Al$_5$GaP$_6$ [P31m], +1.6% equibiaxial strain in (0001)
functional: GFN1-xTB (tight binding)
remark: without LO-TO splitting
top optical phonon: 366 cm⁻¹

ordered Sn$_{0.5}$Ge$_{0.5}$ [Fmmm], +2.25% shear deformation between [010] and [100]
functional: PBE
mean distance to the nearest neighbour: 2.728 Å
shortest distance from Ge to its first shell of neighbours: 2.598 Å
longest distance from Ge to its first shell of neighbours: 2.859 Å

Cu5NiSn2 [Pmm2], -1.2% uniaxial strain along [001]
functional: LDA
density of states within about 0.2 eV of the Fermi level: 0.337 states/eV per atom
uniaxial stress, positive in tension: -0.997 GPa

ordered WSe$_{1.25}$Te$_{0.75}$ [Pm]
functional: r²SCAN+D3(BJ)
density: 9.304 g/cm³
mean distance to the nearest neighbour: 2.576 Å
lattice constant a: 5.855 Å
lattice constant b: 3.386 Å
lattice constant c: 13.62 Å
β of the conventional cell: 90.84 °

SiNbAlC [P-3m1]
functional: PET-OMat-S (machine-learned potential)
energy of formation: 0.00 eV per atom

RuAl [Pm-3m], on the lattice of CoAl
functional: PBE
elastic constant C44: 202.9 GPa
Poisson's ratio (Hill average): 0.305
longitudinal speed of sound in a polycrystal: 8.171 km/s
transverse speed of sound in a polycrystal: 4.329 km/s
elastic Debye temperature: 636.3 K

AgWO$_3$ [Pm$\bar{3}$m]
functional: PBEsol
volume: 11.7 Å³ per atom

HgZn$_2$SeTe$_2$ [P3m1], under an applied pressure of 4 GPa
functional: PBEsol
remark: without LO-TO splitting
top optical phonon: 209 cm⁻¹